Simulation summary

## ScGe2SbSe5 [No. 156], (0001)-plane biaxial strain: -2.25%
rev-vdW-DF2 results
volume: 23.4 Å³/atom